cubic Mg6SnO8 (Fm-3m), +1.5% biaxial strain in the (001) plane | rigid-ion Morse (force field) | average volume per atom: 10.8 Å^3/atom